Calculated properties

Within hybrid DFT (HSE06), calcium substituting for aluminum paired with a missing aluminum atom in α-Al2O3 in No. 167 (charge -3, spin 1/2, about C1 symmetry, nucleus: O with 2 Al at 1.79 to 1.83 Å and 1 Ca at 2.07 Å, with the most spin) is found to have a ¹⁷O HFC principal value Aii (lowest in magnitude) of 26.2 MHz, a ¹⁷O A-tensor eigenvalue of intermediate magnitude of 27.1 MHz, a principal component of A(¹⁷O) with the largest absolute value of -293 MHz and a core-polarization contribution to the ¹⁷O isotropic hyperfine coupling constant of 88.1 MHz.

the reaction TiCpCl3* → TiCpCl2* + Cl* on Si-terminated C54-TiSi2(111) precovered with 5.1 I per nm² (1.36 nm² cell) was studied in harmonic transition-state theory on optB88-vdW//rev-vdW-DF2 (remark: the same calculation in rev-vdW-DF2 missed its lab check on clean surfaces' barriers; any barrier to entering the layer is left out; may be too fast, as any rise to the separated fragments isn't counted), where its log10 of the reactive uptake coefficient at 300 °C, excluding site blocking by the layer equals -4.2.